Simulation summary

With r²SCAN, we obtain for NiTaSi3 (Cmmm) (same cell size and shape as HfNiSi3) an electronic density of states near the Fermi level (within about 0.2 eV) of 0.461 states/eV per atom.

Calculations on Sr2Fe2OSe2F2 (I4/mmm) (no spin) with BEEF-vdW yield an electronic density of states near the Fermi level (within about 0.2 eV) of 1.151 states/eV per atom.

With HSE06, we obtain for Ni3Sb2 (Ibam) ((001) in-plane biaxial strain of +2%, no out-of-plane cell relaxation) an electronic density of states near the Fermi level (within about 0.2 eV) of 0.336 states/eV per atom, a strain energy of 9.885 meV/atom and an average in-plane stress (tensile positive) of 4.819 GPa.

With vdW-DF-cx, we obtain for PdPtTi2 (Pm) an electronic density of states near the Fermi level (within about 0.2 eV) of 1.000 states/eV per atom and a Fermi-surface average of v_F of 3.154 10⁵ m/s.

Calculations on RhLiZnGa (Pm) (+1.5% uniaxial strain along [001]) with r²SCAN yield an electronic density of states near the Fermi level (within about 0.2 eV) of 0.265 states/eV per atom, a strain energy of 1.277 meV/atom and a uniaxial stress σ (positive in tension) of 2.072 GPa.

Calculations on TiVCN (R3m) (same cell size and shape as VHfCN) with optB88-vdW yield an electronic density of states near the Fermi level (within about 0.2 eV) of 0.538 states/eV per atom and a Fermi-surface average of v_F of 3.534 10⁵ m/s.

With MS1, we obtain for ZnMg3Cu4Ag (Fmm2) an electronic density of states near the Fermi level (within about 0.2 eV) of 0.282 states/eV per atom.

With LDA, we obtain for AgMn2Hf3 (P4/mmm) an electronic density of states near the Fermi level (within about 0.2 eV) of 0.767 states/eV per atom, a Voigt–Reuss–Hill shear modulus of 50.76 GPa, a VRH Young's modulus of 137.8 GPa, a stiffness matrix element C11 of 292.2 GPa, a stiffness matrix element C12 of 86.54 GPa and a stiffness matrix element C13 of 120.0 GPa.

Calculations on NiFe3S6 (R-3) with PBEsol yield an electronic density of states near the Fermi level (within about 0.2 eV) of 0.968 states/eV per atom, a near-E_F spin polarization of -42.90 % and a highest spin magnetic moment among all atomic sites of 1.069 μ_B.

Calculations on MoBaF6 (R-3) with r²SCAN (remark: doubtful: the average over energy may be far from the value at the Fermi level itself, and can even change the other way) yield an electronic density of states near the Fermi level (within about 0.2 eV) of 0.991 states/eV per atom.

With AM05, we obtain for CsCl-type rhodium aluminide ((001) in-plane biaxial strain of +1.5%, no out-of-plane cell relaxation) an electronic density of states near the Fermi level (within about 0.2 eV) of 0.335 states/eV per atom, a Fermi-surface average of v_F of 4.991 10⁵ m/s, a strain energy of 8.586 meV/atom and an average in-plane stress (tensile positive) of 6.890 GPa.

Calculations on Co3Pt2Mn (C2/m) (+1.5% [010] uniaxial strain, lateral dimensions fixed) with PBEsol yield an electronic density of states near the Fermi level (within about 0.2 eV) of 1.500 states/eV per atom, a near-E_F spin polarization of -31.79 %, a highest spin magnetic moment among all atomic sites of 3.015 μ_B, a strain energy of 2.049 meV/atom and a uniaxial stress σ (positive in tension) of 3.893 GPa.